formula; system; method; remark; segregation energy relative to a substitutional site in bulk Si (negative = favorable segregation) [eV]
Cu substituting for Si at the Σ5 (210)[001] symmetric tilt grain boundary in diamond-cubic Si; substituting for Si on the boundary plane, charge 0, one solute atom per 0.99 nm²; DFT-r2SCAN; not checked against measurements; -0.44